1. Pb₅Sb₂OTe in P4/mmm, tetragonal: DFT-PBEsol cell volume per atom 29.4 Å3/atom
2. SnC₅Si₂ in I4̄, tetragonal: DFT-PBEsol CBM effective mass 0.66 mₑ
3. WTi₂B₂ in P4/mbm, tetragonal: PET-MAD-S 1.6 (machine-learned potential) arithmetic mean of the Voigt and Reuss shear moduli 152.4 GPa, aggregate Young's modulus Y (VRH) 367.1 GPa, elastic constant C11 425.8 GPa, elastic constant C12 100.3 GPa, elastic constant C13 110.5 GPa, elastic constant C33 368.5 GPa
4. Mg3CdZn4Te8 in P3m1: PBEsol+D3 mh* (harmonic average over directions) 0.346 mₑ
5. Nb₂TaWC₂ in P3m1, trigonal: DFT-HSE06 mean density of states in a window of roughly ±0.2 eV centred on EF 0.273 states/eV per atom
6. W₂Ti₂N₃ in I4/mmm, tetragonal: DFT-HSE06 (remark: without LO-TO splitting) maximum zone-center phonon frequency (no LO-TO splitting) 716 cm^-1
7. SnPbS₂ in R3̄m, rhombohedral, (0001) in-plane biaxial strain of +0.5%: DFT-r2SCAN cell volume per atom 25.7 Å3/atom
8. HfZrNbTe6 in P3m1: DFT-r2SCAN mean density of states in a window of roughly ±0.2 eV centred on EF 0.423 states/eV per atom
9. Sc₃SiC in Pm3̄m, cubic: DFT-r2SCAN mean density of states in a window of roughly ±0.4 eV centred on EF 0.424 states/eV per atom
10. TiSi3C4 in R3m: SCAN+rVV10 CBM effective mass 0.87 mₑ
11. NbWTa₂C₄ in Cmmm, orthorhombic: MACE-MPA-0 (machine-learned potential) formation energy -0.41 eV/atom
12. AuLaSb₂ in P4/nmm, tetragonal: DFT-PBEsol mean density of states in a window of roughly ±0.2 eV centred on EF 0.305 states/eV per atom